At the r²SCAN level, hexagonal Pt6Si2Ge (P-6, hexagonal) (remark: doubtful: the cell and its end members may not have kept one structure) shows a ΔE_mix vs. P-62m Pt2Ge and P-62m Pt2Si of -10.07 meV per atom.